Computed values

MgSrCs2As2 (space group P-4m2) by r2SCAN+rVV10 -> nearest neighbours (Mg–As) 2.96 Å, nearest neighbours (Sr–As) 2.96 Å, nearest neighbours (Cs–As) 3.73 Å
La4GeSi (space group C2/c) by r2SCAN -> nearest neighbours (La–Si) 3.13 Å, nearest neighbours (La–Ge) 3.17 Å